First-principles data

electron-impact ion-pair formation from gas-phase CH3CF2CH3 giving CH3CFCH3⁺ and F⁻ (parent molecule: 2,2-difluoropropane) was studied in CCSD(T)//ωB97X-D3(BJ) (remark: not checked against measurements), where its thermochemical threshold energy at 0 K equals 9.02 eV.

Within r2SCAN+rVV10, 1,3-dimethylimidazol-2-ylidene adsorbed on Si(100)-(2×1), with one OH and one H on each dimer, and every OH on the same side of the row (coverage 0.85 per nm², reacted: C5H9N2 (with H from the surface, unbound)) (remark: not checked against measurements; other products may be lower) is found to have a reactive adsorption energy from the gas (negative if exothermic) of -1.25 eV.

BH3(a) → BH2(a) + H(a) on the Rh(111) facet was studied in harmonic transition-state theory on optB88-vdW//rev-vdW-DF2 (remark: the same calculation in rev-vdW-DF2 missed its lab check on barriers), where its log10 of the forward rate constant in s⁻¹ (200 °C) equals 13.0, its log10 of the forward rate constant in s⁻¹ (300 °C) equals 13.1, its log10 of the forward rate constant in s⁻¹ (400 °C) equals 13.1, its log10 of the backward rate constant in s⁻¹ (300 °C, per site at unit coverages) equals 11.1 and its log10 of the reaction probability per collision from the gas (300 °C) equals 0.0.

Within HSE06 + Boltzmann transport with a constant relaxation time, Sc3PbB [Pm-3m, no. 221] (at the r2SCAN equilibrium geometry) (remark: the same calculation in r2SCAN missed its lab check on Hall coefficients for a constant mean free path; the mean Hall coefficient's sign depends on the scattering that is assumed) is found to have an ordinary weak-field Hall coefficient at 295 K (negative if electron-like) of -43.3 ×10⁻¹⁰ m³/C.

Within r2SCAN+rVV10, the reaction Ru(tmm)(CO)3 → Ru(tmm)(CO)2* + CO* (Ru(tmm)(CO)3 = tricarbonyl(trimethylenemethane)ruthenium) at a full inhibitor layer of pyridine (bound by pyridine → C5H4N* + ½ H2; 4.6 per nm²) on clean Mo(110) surface (1.54 nm² of surface per supercell) (remark: not checked against measurements; from a constrained structure, not a true saddle) is found to have a transition-state energy (relative to the separated reactants) of 2.70 eV, an activation barrier (from the adsorbed state) of 3.20 eV and a shift of the transition-state energy by the inhibitor (inhibited less uninhibited surface, each at its best site) of 8.05 eV.

Within CCSD(T)//ωB97X-D3(BJ), dissociative electron attachment to gas-phase InH3(NH3) yielding H⁻ and InH2(NH3) (remark: not checked against measurements) is found to have a thermochemical threshold energy at 0 K of 2.46 eV.

An O atom (neighbours Ga at 1.82 Å (which has 5 O), In at 2.03 Å (6 O), Zn at 2.25 Å (5 O)) in InGaZnO4 in the amorphous phase (defect-free, melt-quenched sample 5, broadened by 1 eV, energy scale aligned to the experimental peak of ZnO) was studied in r2SCAN with a full core hole (remark: such values missed their lab check; a learned potential made the glass), where its onset of the O K-edge absorption (where the cross-section reaches 0.25 Mb) equals 531.45 eV, its centroid of the O K-edge absorption (over 528 to 548 eV) equals 538.54 eV, its peak energy of the O K-edge absorption (1st of 2 peaks) equals 534.1 eV and its peak energy of the O K-edge absorption (2nd of 2 peaks) equals 539.0 eV.

the S + Cu system (two neutral atoms in free space) (lowest-lying state found, measured from the free-atom dissociation limit) was studied in scalar-relativistic r2SCAN (remark: not checked against measurements), where its interaction energy (1.1 Å apart) equals 35.08 eV, its interaction energy (1.2 Å apart) equals 21.16 eV, its interaction energy (1.3 Å apart) equals 12.01 eV, its interaction energy (1.4 Å apart) equals 5.981 eV, its interaction energy (1.5 Å apart) equals 2.059 eV and its interaction energy (1.6 Å apart) equals -0.414 eV.

a 5-layer stack of BN in Ab Ba Cb Bc Cb stacking (atomic planes listed from the bottom, A/B/C for anions and a/b/c for cations) was studied in optB86b-vdW (remark: not checked against measurements), where its mean electrostatic potential at layer 2's atoms minus layer 1's (from the bottom) equals 19.3 mV, its mean electrostatic potential at layer 3's atoms minus layer 2's (from the bottom) equals -139.6 mV, its mean electrostatic potential at layer 4's atoms minus layer 3's (from the bottom) equals -3.3 mV and its mean electrostatic potential at layer 5's atoms minus layer 4's (from the bottom) equals -23.9 mV.

Within HSE06 + Boltzmann transport with a constant relaxation time, Pt8In2As [P4/mmm] (r2SCAN structure) (remark: the same calculation in r2SCAN missed its lab check on Hall coefficients for a constant mean free path) is found to have an ordinary weak-field Hall coefficient at 295 K (negative if electron-like) (field along a) of 5.10 ×10⁻¹⁰ m³/C, an ordinary weak-field Hall coefficient at 295 K (negative if electron-like) (field along c) of 8.70 ×10⁻¹⁰ m³/C and an ordinary weak-field Hall coefficient at 295 K (negative if electron-like) (averaged over directions) of 6.30 ×10⁻¹⁰ m³/C.

Within PW6B95-D3(BJ)//ωB97X-D3(BJ), the pre-reactive complex for gas-phase ligand exchange between CuCl and SiH(CH3)3 to form CuH and SiCl(CH3)3 (spin multiplicity 1) (remark: not checked against measurements) is found to have an enthalpy at 298 K relative to the separated reactants of -112.8 kJ/mol.

Bis(cyclopentadienyl)dimethylhafnium adsorbed on a full inhibitor layer of acetic acid (bound by AcOH + NH2* → C2H3O2* + NH3; 4.3 per nm²), less one molecule per cell, on a-Si3N4 surface bearing 4.3 NH2 groups and 4.3 NH groups per nm² (1.16 nm² of surface per supercell) was studied in transition-state theory on r2SCAN+rVV10 (remark: not checked against measurements; one patch of a glass that a learned potential made; the slab has a lower form; with estimated vibrations), where its Arrhenius activation energy of molecular desorption (250 °C) equals 0.82 eV, its log10 of the prefactor of molecular desorption in s⁻¹ (250 °C) equals 17.8, its log10 of the rate constant of molecular desorption in s⁻¹ (150 °C) equals 8.0, its log10 of the rate constant of molecular desorption in s⁻¹ (250 °C) equals 9.9 and its log10 of the rate constant of molecular desorption in s⁻¹ (350 °C) equals 11.1.

The initial uptake of bis(2,4-dimethylpentadienyl)ruthenium with no inhibitor on adsorbate-free Ru(0001) compared to AlN(0001) with its top-layer Al atoms fully covered by NH2 and NH3 in a 3:1 ratio (at 10 Pa precursor) was studied in transition-state theory on optB88-vdW//r2SCAN+rVV10 (no better than guessing on published processes) (remark: r2SCAN+rVV10 missed its lab check on sticking probabilities; first steps on ideal surfaces, not a film's selectivity; this approach missed its lab check on selectivity; uptake on AlN is rough; uptake on Ru(0001) may be too high), where its log10 of the uptake rate on Ru(0001) over that on AlN (150 °C) equals 25.1, its log10 of the uptake rate on Ru(0001) over that on AlN (250 °C) equals 21.2 and its log10 of the uptake rate on Ru(0001) over that on AlN (350 °C) equals 18.6.

CHCHCHCHCHC on Co(0001) was studied in rev-vdW-DF2, where its shortest bond from adsorbate C to surface Co equals 1.84 Å and its longest C-C bond length within the adsorbate equals 1.46 Å.

electron-impact cracking of PCl2Br gas to PCl2⁺ + Br + 2e⁻ was studied in PBE0-D3(BJ)//ωB97X-D3(BJ) (remark: not checked against measurements), where its thermochemical threshold energy at 0 K equals 11.31 eV.

Within DFT (r2SCAN), V_O defect in amorphous In-Ga-Zn oxide, In/Ga/Zn = 1/2/1 (structure 5, 171 atoms per cell) (remark: a learned potential made the glass; not checked against measurements; corrected for the glass's own relaxation) is found to have a long-range migration barrier from the deepest site (charge +2) of 1.54 eV.

Within hybrid DFT (HSE06), Ta at the W position (TaW) in 2H-WSe2 [P6_3/mmc, no. 194] (remark: spin-orbit coupling matters here, and is left out; may be too deep; less sure for a partly filled d or f shell; this method missed its lab check) is found to have a transition level above valence band (0/-1) of 0.17 eV and a transition level below conduction band (0/-1) of 1.35 eV.

Within r2SCAN-D4//ωB97X-D3(BJ), the gas-phase electron-impact dissociative ionization GeN + e⁻ → Ge⁺ + N + 2e⁻ (parent molecule: germanium mononitride) (remark: not checked against measurements) is found to have a thermochemical threshold energy at 0 K of 11.45 eV.

the B + Kr system (two neutral atoms in free space) (energies in the center-of-mass system, classical scattering by the repulsive branch of the lowest state identified) was studied in scalar-relativistic MP2 (remark: not checked against measurements), where its momentum-transfer cross section (at 100 eV) equals 2.52 Å², its momentum-transfer cross section (at 300 eV) equals 1.32 Å², its momentum-transfer cross section (at 1000 eV) equals 0.569 Å² and its momentum-transfer cross section (at 3000 eV) equals 0.229 Å².

Ni-substituted polar orthorhombic HfO2 with Ni on 3.12% of cation sites and 1.56% of the O sites vacant to compensate it (no applied stress, one quasirandom Hf31NiO63 supercell, lowest-energy route found for polarity inversion of 32 f.u., path unconstrained) was studied in HSE06 on r2SCAN+rVV10 geometries (remark: not checked against measurements), where its switching barrier equals 67.8 meV per formula unit.

the aqueous oxidation of the Si-Si bond of SiF-Si across the dimer of a nine-atom cage cut from Si(100) and capped with H (a cluster model of silicon) by H2O2 (3 extra explicit H2O, [etchant] = 1 M, multistep oxidation pathway) was studied in r2SCAN-D4/SMD//B3LYP-D4 (remark: this method missed its lab check), where its Gibbs energy barrier at 25 °C (largest rise from the reactants or any minimum reached first) equals 49.9 kJ/mol and its log10 of the Eyring rate per bond in s⁻¹ (25 °C, 1 mol/L of etchant) equals 4.1.

A Zn atom (bonded to 4 O; 3.35 Å from the defect) at an O vacancy holding one H (charge +1; as H on metal; the missing O was bonded to 1 In and 2 Zn; nearest metals Zn at 1.8 Å, Zn at 1.9 Å, In at 2.8 Å, Zn at 2.8 Å and Zn at 3.3 Å) in a-InGaZnO (In:Ga:Zn = 1:1:2) was studied in HSE06 on r2SCAN geometries (remark: such values missed their lab check; a learned potential made the glass; the sign means little, as η is near 1), where its quadrupole coupling C_Q of ⁶⁷Zn equals 13.9 MHz.

Within DFT (r2SCAN), Bi on Ga's site in beta-Ga2O3 [C2/m] (in its lowest form at each charge) (remark: the supercell may bias an open shell's anisotropy; not checked against measurements) is found to have a slope of the formation energy with tensile biaxial strain in the (001) plane (charge +1, Fermi level at the valence band top) of -227 meV/% and a slope of the formation energy with tensile strain under uniaxial stress along [100] (charge +1, Fermi level at the valence band top) of -37 meV/%.

Within RPBE on rescaled r2SCAN geometries, a freestanding 0.55-nm-thick (100)-oriented thin film of IrSi [Pnma, no. 62] (6 atomic planes, Si termination top and bottom, bulk-truncated d12(Si–Ir) = 1.00 Å, 300 K, I ∥ [010]) (remark: not checked against measurements) is found to have a ballistic conductance per width (Fermi level shifted by -0.2 eV) of 5.62 G₀/nm, a ballistic conductance per width (Fermi level shifted by -0.1 eV) of 5.00 G₀/nm, a ballistic conductance per width (Fermi level shifted by +0.1 eV) of 2.03 G₀/nm and a ballistic conductance per width (Fermi level shifted by +0.2 eV) of 3.27 G₀/nm.